## diamond cubic elemental silicon in No. 227, Ge-vacancy complex, charge +1, spin 1/2, about Cs symmetry, nucleus: Si with 3 Si at 2.34 to 2.37 Å and 1 Ge at 2.40 Å, 5.99 Å from the atom with the most spin
DD-PBE0 on HSE06 geometries results
remark: sensitive to the k-mesh
net spin on the atom (in its Voronoi cell): 0.030 electrons